Simulation summary

## O vacancy with added H near the interface of orthorhombic Hf0.5Zr0.5O2(100) on amorphous SiO2, in orthorhombic Hf0.5Zr0.5O2, 0.3 Å from interface 1
HISS results
remark: one site in one model; the passivant doesn't stay bonded at the defect; includes a wider rearrangement of the stack; its depth differs with its charge; the same calculation in HSE06 missed its lab check
transition level above valence band of orthorhombic Hf0.5Zr0.5O2 (+3/+1): 4.13 eV

## near-interface H interstitial in the o-Hf0.5Zr0.5O2(100)/a-Al2O3 stack, depth of 2.5 Å in amorphous Al2O3 from interface 2, 1 O neighbor(s) in charge state +1, 2 Al neighbor(s) in charge state -1
r2SCAN meta-GGA results
remark: one site in one model; a metastable level in HSE06; the same calculation in HSE06 missed its lab check
transition level above valence band of orthorhombic Hf0.5Zr0.5O2 (0/-1): 1.07 eV